Simulation summary

[r2SCAN] VTaC2 (P4/mmm), (110) surface, 6.5 Å film: WF = 3.7 eV
[LDA] (1 0 1)-oriented CoSn₂ surface (I4/mcm), 8.2 Å thick film: WF = 4.6 eV
[RPBE] ordered Sb₂S₁.₅Te₁.₅, neutral Sb vacancy (V_Sb) (next to 5 S and 1 Te) in a sheet, 20-atom supercell (remark: doubtful): WF = 6.1 eV
[PBE] (1 0 1)-oriented CuO surface (P4₂/mmc), 10.3 Å thick film: WF = 5.5 eV [experiment: CuO (C2/c): work function 5.34 eV (photoemission)]
[PBE] (1 1 0)-oriented RuAl₂ surface (I4/mmm), 13.4 Å thick film: WF = 4.4 eV
[LDA] (1 1 0)-oriented Li₂AgPd surface (Fm3̄m), 4.2 Å thick film: WF = 3.7 eV
[PBE] Fe, (0001) film, about 10 Å thick, with Cu for the outermost Fe (remark: doubtful): WF = 5.0 eV
[optB88-vdW] (0 1 0)-oriented orthorhombic Mo₂C surface, 12.1 Å thick film: WF = 4.4 eV [experiment: Mo2C (phase not stated): work function 4.74 eV]